1. OH-terminated α-cristobalite SiO2(101) with 4.9 single Si-OH groups per nm², band of the O-H stretch of weakly hydrogen-bonded OH bonded to Hf and Si (mixed with the O-H stretch of hydrogen-bonded OH bonded to Si; one mode per cell) at the reacting site after the step O-HfCl3* + glycol → O-HfCl2(OCH2CH2OH)* + HCl (earlier: HfCl4 binds at O-H and loses Cl as HCl), lateral cell size 1.6 nm²: r2SCAN+rVV10 (remark: not checked against measurements; the product may have lower forms) absolute IR intensity A per cell (E-field perpendicular to the surface) 25 km/mol